Simulation summary

a (100)-oriented Co2ZrSi2 surface (#139) (slab thickness = 5.6 Å) was studied in WC (remark: doubtful: it includes the strain energy of another functional's geometry), where its specific surface energy equals 3.0 J/m2.
The (001) surface of reidite (ZrSiO4) (I41/a) (5.2 Å film) was studied in LDA (remark: doubtful: it includes the strain energy of another functional's geometry), where its specific surface energy equals 1.3 J/m2.
a (110)-oriented SnSSe surface (#109) (slab thickness = 10.6 Å) was studied in PET-OMat-S (machine-learned potential), where its specific surface energy equals 0.2 J/m2.
Within PET-OMat-S (machine-learned potential), a (010)-oriented NiTi surface (#11) (slab thickness = 6.0 Å) is found to have a specific surface energy of 2.1 J/m2.
Within LAK, a (100)-oriented InScO3 surface (#12) (slab thickness = 11.5 Å) (remark: doubtful: it includes the strain energy of another functional's geometry) is found to have a specific surface energy of 1.0 J/m2.
The (110) surface of zinc-blende CdS (F-43m) (8.3 Å film) was studied in LDA (remark: doubtful: it includes the strain energy of another functional's geometry), where its specific surface energy equals 0.5 J/m2.
Within PBE, a (11-20)-oriented CdInAlO4 surface (#160) (slab thickness = 5.0 Å) is found to have a specific surface energy of 0.9 J/m2.
Within PBE, the (10-10) surface of Mo2N (P63/mmc) (9.9 Å film) is found to have a specific surface energy of 2.6 J/m2.